Computed values

r2SCAN+D3(BJ) predicts that a Mo dopant on a vanadium site (site 2 of 2) in hexagonal Laves phase ZrV2 (1 of 24 replaced) has an energy of substitution of -0.6 eV. HSE06 hybrid DFT gives a Cd dopant on an In site (site 2 of 3) in MgLa2Zn3In4 (C222, no. 21) (1 of 12 replaced) an energy of substitution of 0.3 eV. GAM predicts that a neutral F interstitial in Cs3NbO8 (I-42m) (24-atom cell) has a total magnetic moment per cell of 1 Bohr magnetons and a largest on-site spin moment of 0.342 Bohr magnetons. PET-MAD-S 1.6 (machine-learned potential) gives Nb8As3P5 (Pmm2, no. 25) a K_0 of 165 GPa. MACE-MPA-0+D3(BJ) (machine-learned potential) predicts that a Hf dopant on an In site (site 1 of 2) in In2GaAl3P6 (P3m1, no. 156) (1 of 6 replaced) has an energy of substitution of -0.3 eV. GGA-PBEsol gives Ba4ZrTaRu2O12 (R-3m, no. 166) a formation enthalpy of -2.6 eV/atom. r2SCAN+rVV10 predicts that Te substituting for Ta in Ba2LaTaO6 (R-3) (1 in 4) (remark: doubtful) has a total magnetic moment per cell of 0.926 Bohr magnetons. GGA-PBEsol predicts that a Ta dopant on a Ti site in HfTiMoSi6 (P2, no. 3) (1 of 4 replaced) has an energy of substitution of 0.3 eV. PET-OMat-S (machine-learned potential) predicts that a neutral vacancy on the Sr sublattice in SrPt3P (C2/m, no. 12) (30-atom host supercell, chemical potentials taken from the elemental phases) has an energy of formation of 3.7 eV. r2SCAN meta-GGA predicts that a neutral vacancy on the Ga sublattice (site 2 of 2) in ZnGa3Al12 (P4/mmm, no. 123) (32-atom simulation cell) has a mean outward displacement of first-shell atoms from the defect site of -0.066 Å and a maximum atomic displacement in the host lattice of 0.121 Å. vdW-DF-cx predicts that MgYZn (P-62m, no. 189) (remark: doubtful: it includes the strain energy of another functional's geometry) has a formation enthalpy of -0.3 eV/atom. vdW-DF2 gives Sb3AsSe6 (P21/m, no. 11) (remark: doubtful: the gap is so narrow that the bands may be crossed or inverted) a calculated band-gap energy of 0.1 eV. GGA-PBEsol gives K2Na2Ag2SbBi (Pm, no. 6) a density of 4.596 g/cc, an avg. NN distance r_NN of 3.055 Å, a lattice constant a of 6.407 Å, a unit-cell parameter b of 6.002 Å, a lattice constant c of 6.449 Å and a conventional unit-cell parameter β of 102.3 degrees. GGA-PBEsol predicts that a (010)-oriented surface of IrNi5 (Amm2, no. 38) (3.8 Å thick film) has a surface energy per unit area of 2.7 J/m². HSE06 hybrid DFT predicts that CdSiAsP (I212121, no. 24) has a m_e* of 0.28 m0. r2SCAN meta-GGA gives Rb4GaI5 (I4, no. 79) a hole effective mass m_h* harmonically averaged over directions of 1.961 m0.